According to hybrid DFT (HSE06), the point defect Zn_Si in zinc blende SiGe (1 in 27) (remark: doubtful) has a net spin magnetic moment per cell of 2 μ_B.